HSE06 on r2SCAN+rVV10 geometries gives zinc- and zirconium-codoped wurtzite AlN, with 16.7% and 16.7% of cation sites occupied, respectively ((0001) thin film, in-plane biaxial strain -2%, one Al32Zn8Zr8N48 quasirandom supercell, homogeneous ferroelectric switching along the path through the planar h-BN-like configuration) (remark: not checked against measurements) a polarization reversal barrier of 441.6 meV per formula unit.
r2SCAN+rVV10 gives magnesium- and silicon-codoped wurtzite AlN, with 8.33% and 8.33% of cation sites occupied, respectively ((0001) epitaxial film, +2% biaxial strain, alloy modeled by one Al40Mg4Si4N48 SQS, polarization reversal of 48 formula units along the lowest path found without constraints) (remark: not checked against measurements) a polarization reversal barrier of 76.1 meV per formula unit.
r2SCAN gives vacancy-compensated Er-doped Pca2₁ Hf0.5Zr0.5O2, Er on 6.25% of cation sites and vacancies on 1.56% of O sites ((001) thin film, in-plane biaxial strain -2%, one Hf15Zr15Er2O63 quasirandom supercell, homogeneous ferroelectric switching along the polar/spacer layer-exchange path) (remark: not checked against measurements) a polarization reversal barrier of 53.0 meV per formula unit, an energy difference between the reversed and initial states at fixed dopant positions of 21.6 meV per formula unit and a half of the polarisation reversal 2P_s along the c-axis of 53.2 μC cm⁻².
r2SCAN+rVV10 predicts that vacancy-compensated Gd-doped Pca2₁ HfO2, Gd on 6.25% of cation sites and vacancies on 1.56% of O sites ((111) film, -1% biaxial strain, Hf30Gd2O63 SQS cell, homogeneous polarization switching via Pbcm with O crossing the cation planes) (remark: not checked against measurements) has a polarization reversal barrier of 154.1 meV per formula unit, an energy difference between the reversed and initial states at fixed dopant positions of 6.5 meV per formula unit, a half of the polarisation reversal 2P_s along the c-axis of 66.1 μC cm⁻² and an out-of-plane component of the spontaneous polarization (P_s) of 38.9 μC cm⁻².